Simulation summary

With r²SCAN, we obtain for orthorhombic LaZn2GeO in Cmcm, no. 63 a theoretical E_gap of 0.00 eV.
With HSE, we obtain for monoclinic SrMnNiSi2 in C2, no. 5 (in the SrMnNiGe2 lattice) a theoretical E_gap of 0.00 eV.
Calculations on rhombohedral CoPd3 in R-3m, no. 166 (pressurized to 10 GPa) with HSE yield a net spin moment of 0.73 μB per atom. In the lab, CoPd3 (phase not stated) at ambient pressure shows a saturation moment per atom of 0.84 μB.
Calculations on anti-rutile Ti2N ([110], [001] shear strain component = +3%) with DFT-LDA yield a mean density of states in a window of roughly ±0.2 eV centred on EF of 0.472 states/eV per atom, an elastic strain energy of 5.084 meV atom⁻¹ and a shear component of the stress tensor of 4.609 GPa.
Calculations on RuPd4IrSi3 in Amm2 with MACE-MPA-0 (machine-learned potential) yield a formation enthalpy of -0.56 eV/atom.
With HSE, we obtain for LiFeBr2I2 in C2 (+1.5% biaxial strain in the (001) plane, other dimensions held) a harmonic mean of the directional hole effective masses of 3.464 m0, a largest local magnetic moment (spin contribution) of 3.964 μB, an elastic strain energy of 0.589 meV atom⁻¹ and a half-trace of the in-plane stress tensor (compression negative) of 0.158 GPa.
Calculations on tetragonal Hf5Ru in P4/mmm, no. 123 with BEEF-vdW yield a mean density of states in a window of roughly ±0.2 eV centred on EF of 1.017 states/eV per atom.
With rVV10, we obtain for C14H14B2N2O12Pt in P-1 (remark: without LO-TO splitting) a top zone-centre optical mode of 3422 cm⁻¹.
Calculations on PbAsSe in Pnna with r2SCAN+rVV10 yield a formation enthalpy of -0.04 eV/atom.
With GGA-PBEsol, we obtain for hexagonal CrAs2 in P-6m2, no. 187 an elastic stiffness c44 of 58.94 GPa, a Poisson's ratio (Voigt–Reuss–Hill average) of 0.293, a longitudinal wave velocity of the polycrystalline aggregate of 5.220 km/s, a polycrystalline transverse sound velocity of 2.822 km/s and a Debye temperature (elastic) of 366.6 K.
Calculations on tetragonal MnSnGe in I4mm, no. 107 (parallel spins) with r²SCAN yield a theoretical E_gap of 0.00 eV.
Calculations on hexagonal GdScO3 in P63/mmc, no. 194 with PBEsol+SOC yield an electron effective mass of 1.00 m0.
With revM06, we obtain for tetragonal Li2MnCl4 in I-42m, no. 121 (parallel spins) a net spin moment of 0.71 μB per atom.
Calculations on tetragonal Nb2TaAl in P4/mmm, no. 123 with mBEEF yield an atomic volume of 17.0 A^3/atom.
With r²SCAN, we obtain for a sheet of Hf4Se3Te5 (+1.5% biaxial strain in its plane) (remark: doubtful) an electron affinity of 4.71 eV.
With r²SCAN, we obtain for orthorhombic MgY2Ag in Ima2, no. 46 an atomic volume of 25.9 A^3/atom.
Calculations on cubic Be4OsGe in F-43m, no. 216 (in the Be4FeGe lattice) with SCAN yield a theoretical E_gap of 0.00 eV.
Calculations on TaNi4Al5 in P4/mmm (+1% biaxial strain in the (001) plane) with r²SCAN yield a (001) out-of-plane strain of -1.149 %.
With HSE, we obtain for orthorhombic MoAgPt in Cmmm, no. 65 an incompressibility of 194 GPa.
Calculations on orthorhombic PtRu5Al6 in Cmmm, no. 65 (in the PtNi5Al6 lattice) with GGA-PBEsol yield a mean density of states in a window of roughly ±0.4 eV centred on EF of 0.510 states/eV per atom.
With rVV10, we obtain for trigonal V3S4Se2 in P3m1, no. 156 an a of 3.262 Å, a unit cell dimension c of 18.89 Å, a calculated density of 4.187 g/cm3 and an average nearest-neighbour interatomic distance of 2.429 Å.
Calculations on cubic Sc3Al in Pm-3m, no. 221 with PBEsol+U yield a mean density of states in a window of roughly ±0.4 eV centred on EF of 1.268 states/eV per atom.
Calculations on BaPt2B2 in I4/mmm with PET-OMat-S (machine-learned potential) yield a lowest Γ-point phonon frequency excluding acoustic modes (imaginary reported as negative) of 63.53 cm⁻¹.
Calculations on orthorhombic Hf2CdC in Cmcm, no. 63 with PET-OMAD-S (machine-learned potential) yield an incompressibility of 119 GPa.
With r²SCAN, we obtain for Sr4AuZn3 in Pmm2 an atomic volume of 30.8 A^3/atom.
Calculations on Ir2NiSn in P4/mmm with AM05 (remark: without LO-TO splitting) yield a top zone-centre optical mode of 227 cm⁻¹.
Calculations on MnPtCu2 in P4/mmm (at 5 GPa) with DFT-LDA yield a mean density of states in a window of roughly ±0.2 eV centred on EF of 0.479 states/eV per atom, an average vF of 4.141 10⁵ m/s, a spin polarisation in the vicinity of the Fermi level of -33.23 %, a largest local magnetic moment (spin contribution) of 3.651 μB, a MAE (positive for easy axis) of -0.280 meV atom⁻¹ and a MCA energy density (+ easy axis, − easy plane) of -3.688 MJ/m³.
With GGA-PBEsol, we obtain for monoclinic Mg4La2AuAg in Pm, no. 6 an atomic volume of 24.2 A^3/atom.
Calculations on orthorhombic Nb4Mo3Ru in Pmmm, no. 47 (-1% (001) biaxial strain) with PET-OMat-S (machine-learned potential) yield an elastic strain energy of 3.324 meV atom⁻¹ and a half-trace of the in-plane stress tensor (compression negative) of -3.244 GPa.
Calculations on cubic SrWF6 in Fm-3m, no. 225 (initially in the Fm-3m phase) with BEEF-vdW (remark: doubtful: the average over energy may be far from the value at the Fermi level itself, and can even change the other way) yield a mean density of states in a window of roughly ±0.2 eV centred on EF of 1.984 states/eV per atom.
Calculations on tetragonal V4Ta5 in I4/mmm, no. 139 with GAM (remark: doubtful: it includes the strain energy of another functional's geometry) yield a formation enthalpy of 0.04 eV/atom.
With PET-OMAD-S (machine-learned potential), we obtain for rhombohedral Ga6Al2N5Sb3 in R3m, no. 160 a formation enthalpy of -0.24 eV/atom.